Task: estimate the GGA-PBE result for Mn2PdRh (Fm-3m).
Answer: E_f -0.17 eV per atom

Task: estimate the r²SCAN result for NiCr2O4 (Imma).
Answer: E_f -2.05 eV per atom
Experiment gives NiCr2O4 (phase not stated) a formation enthalpy of -1392 kJ/mol (298 K).

Q: What does r2SCAN+rVV10 give for Be6F17K3Li2 (R3)?
A: The E_f is -3.38 eV per atom.

Task: estimate the GGA-PBE result for BrC2Gd2Mn (Amm2).
Answer: E_f -0.64 eV per atom

Q: What does GGA-PBE give for rocksalt-derived Mg2N3Nb (C2/m)?
A: The E_f is -0.99 eV per atom.

Task: estimate the r2SCAN+rVV10 result for I6NbV (P-31m).
Answer: E_f -0.68 eV per atom

Task: estimate the GGA-PBE result for Co2Pt (Cmcm).
Answer: E_f -0.07 eV per atom

Task: estimate the GGA-PBE result for Ge3O12Sb4 (R3).
Answer: E_f -1.39 eV per atom

Q: What does r2SCANh give for Al2BeS3Se (Pmn21)?
A: The E_f is -1.21 eV per atom.

Task: estimate the r²SCAN result for ThO2 (Fm-3m).
Answer: E_f -4.20 eV per atom
Experimentally, it has a formation enthalpy of -1226.4 kJ/mol (fluorite, 298 K, combustion calorimetry).

Task: estimate the r2SCAN+rVV10 result for AuClHg2Te2 (C2).
Answer: E_f -0.25 eV per atom

Q: What does r²SCAN give for PN2 (Pa-3)?
A: The E_f is 0.81 eV per atom.

Q: What does r²SCAN give for MnP4 (Cc)?
A: The E_f is -0.35 eV per atom.

Q: What does r²SCAN give for AsClSr2 (Pnma)?
A: The E_f is -1.98 eV per atom.

Task: estimate the HSE result for AlKO8S2 (P-3).
Answer: E_f -1.98 eV per atom

Task: estimate the r2SCAN+U result for CrF2H (I41/amd).
Answer: E_f -1.92 eV per atom

Q: What does r²SCAN give for Na2O (P-62m)?
A: The E_f is -1.28 eV per atom.
In the lab, Na2O (Fm-3m) shows a formation enthalpy of -99 kcal/mol (298 K).

Task: estimate the HSE result for AgI2In (I4/mcm).
Answer: E_f -0.45 eV per atom

Q: What does r2SCAN+rVV10 give for LiRbS2Zn (I-4m2)?
A: The E_f is -1.33 eV per atom.

Q: What does r2SCANh give for Sr2NbO3N (Cmc21)?
A: The E_f is -2.70 eV per atom.

Task: estimate the r2SCAN+U+rVV10 result for BrCl4CrTl3 (C2).
Answer: E_f -1.15 eV per atom

Task: estimate the r²SCAN result for Al8FeMn4 (Immm) (spin-unpolarized).
Answer: E_f -0.02 eV per atom

Q: What does r²SCAN give for L21 MnRh2Sn?
A: The E_f is -0.60 eV per atom.

Task: estimate the r2SCAN+rVV10 result for As3FK2Mn4 (I-4m2).
Answer: E_f -1.00 eV per atom

Task: estimate the r2SCAN+rVV10 result for Br8Ge2Sn3 (P3m1).
Answer: E_f -0.66 eV per atom

Q: What does r²SCAN give for hP12-B2W (P63/mmc)?
A: The E_f is -0.33 eV per atom.

Task: estimate the r²SCAN result for Y3Ni2Zn2Si4 (C2/m).
Answer: E_f -0.76 eV per atom

Task: estimate the GGA-PBE result for KNaO3Te (P63).
Answer: E_f -1.44 eV per atom

Q: What does r²SCAN give for beta-H2Mg (Pa-3)?
A: The E_f is -0.23 eV per atom.
Experimentally, H2Mg (tetragonal, P42/mnm) has a formation enthalpy of -18.6 kcal/mol.

Q: What does r2SCAN+rVV10 give for BaBr4Cs2 (Cc)?
A: The E_f is -2.26 eV per atom.

Q: What does GGA-PBE give for HfO6Te2 (P21/c)?
A: The E_f is -1.82 eV per atom.

Q: What does GGA-PBE give for A15 Nb3Pt (Pm-3n)?
A: The E_f is -0.41 eV per atom.